At the DFT (r2SCAN) level, NiSc<sub>4</sub>N<sub>4</sub> (No. 139) shows a calculated density of 4.70 g/cm3, a signed distance to the hull of all other phases (positive above) of 72 meV atom⁻¹, a cohesive energy E<sub>c</sub> of 6.30 eV per atom and a total density of states (TDOS) at E<sub>F</sub> of 0.08 per eV per atom. At the r2SCAN+U level, FeVO4 (Cmcm) shows a calculated density of 3.96 g/cm3 and a signed distance to the hull of all other phases (positive above) of 4 meV atom⁻¹. In the lab, FeVO4 (P-1) shows a density of 3.6 g/cm³. At the r2SCAN+rVV10 level, Cs<sub>2</sub>HgSiTe<sub>4</sub> (No. 5) shows a calculated density of 5.17 g/cm3, a signed distance to the hull of all other phases (positive above) of 11 meV atom⁻¹ and a cohesive energy E<sub>c</sub> of 2.80 eV per atom. At the r2SCAN+rVV10 level, AgVS<sub>2</sub> (No. 8) shows a calculated density of 5.12 g/cm3 and a cohesive energy E<sub>c</sub> of 4.37 eV per atom. According to DFT (r2SCAN), TiTa<sub>4</sub>B<sub>10</sub> (No. 65) has a calculated density of 10.83 g/cm3, a signed distance to the hull of all other phases (positive above) of 36 meV atom⁻¹, a cohesive energy E<sub>c</sub> of 7.35 eV per atom and a total density of states (TDOS) at E<sub>F</sub> of 0.27 per eV per atom. At the DFT (r2SCAN) level, SrBi2O6 (P-31m) shows a calculated density of 6.92 g/cm3, a signed distance to the hull of all other phases (positive above) of 21 meV atom⁻¹ and a cohesive energy E<sub>c</sub> of 4.09 eV per atom. According to r2SCAN+rVV10, Rb<sub>7</sub>Th<sub>2</sub>PSe<sub>10</sub> (No. 8) has a calculated density of 4.53 g/cm3, a signed distance to the hull of all other phases (positive above) of 60 meV atom⁻¹ and a cohesive energy E<sub>c</sub> of 3.91 eV per atom. At the r2SCAN+rVV10 level, Sm<sub>5</sub>Bi<sub>6</sub> (No. 129) (NM calculation) shows a calculated density of 9.39 g/cm3 and a total density of states (TDOS) at E<sub>F</sub> of 0.324 per eV per atom. At the DFT (r2SCAN) level, Ti<sub>6</sub>Os<sub>5</sub>Hg (No. 123) shows a calculated density of 13.05 g/cm3, a signed distance to the hull of all other phases (positive above) of 29 meV atom⁻¹, a cohesive energy E<sub>c</sub> of 6.43 eV per atom and a total density of states (TDOS) at E<sub>F</sub> of 0.39 per eV per atom. According to DFT (r2SCAN), Mo<sub>3</sub>C<sub>2</sub> (No. 166) has a calculated density of 8.88 g/cm3, a cohesive energy E<sub>c</sub> of 6.39 eV per atom and a total density of states (TDOS) at E<sub>F</sub> of 0.558 per eV per atom. According to DFT (r2SCAN), ScVPt6 (Fm-3m) has a calculated density of 17.23 g/cm3, a cohesive energy E<sub>c</sub> of 6.14 eV per atom and a total density of states (TDOS) at E<sub>F</sub> of 0.83 per eV per atom. According to DFT (r2SCAN), Ag<sub>3</sub>Pb<sub>2</sub>Ge<sub>3</sub>As<sub>6</sub> (No. 217) has a calculated density of 7.08 g/cm3, a signed distance to the hull of all other phases (positive above) of 5 meV atom⁻¹ and a cohesive energy E<sub>c</sub> of 3.14 eV per atom. At the r2SCAN+D4 level, Ag(C3H4N2)2(BF4) (P-1) shows a calculated density of 2.21 g/cm3 and a signed distance to the hull of all other phases (positive above) of 227 meV atom⁻¹. At the DFT (r2SCAN) level, Hf<sub>2</sub>Al<sub>4</sub>C<sub>5</sub> (No. 166) shows a calculated density of 6.70 g/cm3, a cohesive energy E<sub>c</sub> of 6.44 eV per atom and a total density of states (TDOS) at E<sub>F</sub> of 0.134 per eV per atom. According to DFT (r2SCAN), Sc4N3 (Cmmm) has a calculated density of 3.99 g/cm3, a signed distance to the hull of all other phases (positive above) of 33 meV atom⁻¹, a cohesive energy E<sub>c</sub> of 6.21 eV per atom and a total density of states (TDOS) at E<sub>F</sub> of 0.40 per eV per atom. According to DFT (r2SCAN), GaGeO<sub>2</sub>N (No. 12) has a calculated density of 5.89 g/cm3 and a cohesive energy E<sub>c</sub> of 4.73 eV per atom.